Computed values

formula & symmetry & case & functional & remark & γ$_{surf}$ [J m⁻²] \\
\hline
barium palladium germanide (BaPd$_{2}$Ge$_{2}$) & I4/mmm, #139 & (103) surface plane & r2SCAN+rVV10 & - & 0.80 \\
sodium tin chloride (Na$_{2}$SnCl$_{6}$) & P$\bar{3}$1m, #162 & (0001) surface plane, different surface termination & r2SCAN+rVV10 & may be polar & 0.72 \\
Cs-Ba-Au compound CsBaAu$_{4}$ & P6/mmm, #191 & (0001) surface plane & DFT-r2SCAN & - & 0.34 \\
La3CuGaS7 & P63 & (20-21) surface & DFT-r2SCAN & - & 0.62 \\
BaIrP & P213 & (100) surface & r2SCAN+rVV10 & - & 1.24 \\
barium antimonide (Ba$_{2}$Sb) & I4/mmm, #139 & (110) surface plane, different surface termination & r2SCAN+rVV10 & - & 0.59 \\
Sc-Ag-Al compound ScAg$_{2}$Al & Fm$\bar{3}$m, #225 & (331) surface plane & DFT-PBE & - & 1.23 \\
rock-salt SnAs & Fm-3m & (110) surface & DFT-r2SCAN & - & 0.51 \\
Ca-Sc-Pd compound CaScPd$_{2}$ & Fm$\bar{3}$m, #225 & (331) surface plane & r2SCAN+rVV10 & - & 1.18 \\
VSb2 & I4/mcm & (101) surface & DFT-PBE & - & 0.64 \\
NiAs-type PtSn & P63/mmc & (11-20) surface & DFT-PBE & - & 0.99 \\
LaRh$_{2}$B$_{2}$C(101) surface & I4/mmm, #139 & - & DFT-r2SCAN & - & 1.88 \\
protactinium antimonide (Pa$_{3}$Sb$_{4}$) & I$\bar{4}$3d, #220 & (110) surface plane & DFT-PBE & - & 1.06 \\
V-Re-Tc compound V$_{2}$ReTc & Fm$\bar{3}$m, #225 & (331) surface plane & r2SCAN+rVV10 & - & 3.93 \\
RuSb$_{2}$Te(100) surface & P$\bar{1}$, #2 & - & r2SCAN+rVV10 & may be polar & 1.15 \\
radium uranium oxide (RaUO$_{4}$) & R$\bar{3}$m, #166 & (10$\bar{1}$1) surface plane & r2SCAN+rVV10 & - & 0.78 \\